DFT results

As6SiSn5 [Cm]
functional: r2SCAN+D3(BJ)
volume per atom: 27.1 A^3/atom

MnAl [P4/mmm], at 10 GPa
functional: BEEF-vdW
volume per atom: 12.1 A^3/atom

AlNi3YZn [P2/m]
functional: MACE-MPA-0 (machine-learned potential)
volume per atom: 14.9 A^3/atom

Li3PTe4 [I-42m]
functional: r2SCAN+D3(BJ)
volume per atom: 28.8 A^3/atom

SSc4Se3 [Pm-3m]
functional: PBEsol
volume per atom: 19.0 A^3/atom

AgCuLa2Pt4Zn4 [P2/m]
functional: HSE06
volume per atom: 18.2 A^3/atom

NOSrY [P4/mmm]
functional: TM
volume per atom: 15.9 A^3/atom

AsGa2Sb [R3m], 4 + 4 superlattice
functional: PBEsol
volume per atom: 25.6 A^3/atom

RbGaPH [P63mc]
functional: PBEsol
volume per atom: 21.0 A^3/atom

AuCdGaTe3 [Cm]
functional: PBEsol
volume per atom: 31.1 A^3/atom

HgSe2Sn [P4/mmm]
functional: SevenNet-l3i5 (machine-learned potential)
volume per atom: 26.1 A^3/atom

AgCuSe4Tl2 [I-42m]
functional: PBEsol
volume per atom: 26.7 A^3/atom